Calculations on the (11-20) surface of α-Si3N4 (P31c) with r²SCAN+rVV10 (remark: may be polar) yield an E_surf of 2.90 J/m^2. Measurements on Si3N4 (phase not stated) find a mean surface energy of 1.8 J/m² (clean powder surface). With r2SCAN, we obtain for the (021) surface plane of C5A3 (Ca5Al6O14) (remark: perhaps lowered by a distortion) an E_surf of 1.36 J/m^2. Calculations on L12 MnPd3 (Pm-3m) with r2SCAN yield a K0 of 162 GPa. With r2SCAN, we obtain for Fe3Au (P4/mmm) a K0 of 163 GPa.